Simulation summary

Q: What does r2SCAN+U give for iron(III) hydrogen diphosphate (P2$_{1}$/c, #14)?
A: The elastic tensor component C$_{11}$ is 89.6 GPa, the elastic tensor component C$_{12}$ is 10.5 GPa, the elastic tensor component C$_{13}$ is 4.2 GPa, the elastic tensor component C$_{22}$ is 162 GPa, the elastic tensor component C$_{23}$ is 13.0 GPa and the elastic tensor component C$_{33}$ is 45.0 GPa.